First-principles data

compound & space group & case & theory & remark & calculated band gap [eV] \\
\hline
VSn2S6 & C2/m & sheet, 2 layers & r2SCAN+rVV10 & doubtful: the gap is so narrow that the bands may be crossed or inverted & 0.12 \\
K$_{3}$AuGe$_{4}$ & Pmmn, orthorhombic & - & HSE06@PBE & - & 1.12 \\